r2SCAN gives O-doped AlAs (F-43m, 6.8×10²⁰ cm⁻³, 3.12% of As sites substituted) (periodically repeated neutral impurity with 3m point symmetry, at the pure host's r2SCAN lattice constants, SOC not included) (remark: not checked against measurements) a fraction of the conduction band edge state on oxygen of 0.5 % and a difference in conduction band edge energy between spin channels (minority minus majority) of 0.027 eV.